{"formula": "ordered Mg0.5Zn0.5BeTe2", "sg": "P21", "xc": "HSE06 with spin-orbit coupling where it matters, at 300 K", "HSE06 hole DOS mass [m_e]": 0.50}
{"formula": "AlBeMgAgTe4", "sg": "Pc", "case": "carriers: holes", "xc": "HSE06 with spin-orbit coupling where it matters, at 300 K", "HSE06 hole DOS mass [m_e]": 0.56}
{"formula": "AlIn2P3", "sg": "Cc", "xc": "HSE06 with spin-orbit coupling where it matters, at 300 K", "HSE06 hole DOS mass [m_e]": 0.88}
{"formula": "AlBeZnAgTe4", "sg": "P222", "xc": "HSE06 with spin-orbit coupling where it matters, at 300 K", "HSE06 hole DOS mass [m_e]": 0.35}
{"formula": "BeCdS2", "sg": "I-42d", "xc": "HSE06 with spin-orbit coupling where it matters, at 300 K", "HSE06 hole DOS mass [m_e]": 0.85}
{"formula": "Ag2MgSn2Cl8", "sg": "Pnn2", "case": "carriers: holes", "xc": "HSE06 with spin-orbit coupling where it matters, at 300 K", "HSE06 hole DOS mass [m_e]": 0.81}
{"formula": "ordered Mg0.4Cd0.2Zn0.4S", "sg": "Pm", "case": "carriers: holes", "xc": "HSE06 with spin-orbit coupling where it matters, at 300 K", "HSE06 hole DOS mass [m_e]": 1.10}
{"formula": "HgAg2GeSe3S", "sg": "Cm", "xc": "HSE06 with spin-orbit coupling where it matters, at 300 K", "HSE06 hole DOS mass [m_e]": 0.64}